DFT (PBE) gives cubic lead titanate (space group Pm3̄m) (started as Pmmm) an E_form of -2.25 eV atom⁻¹. In experiments on PbTiO3 (macedonite, P4mm), the formation enthalpy is -1198.7 kJ/mol, or -2.4847 eV/atom (298.15 K).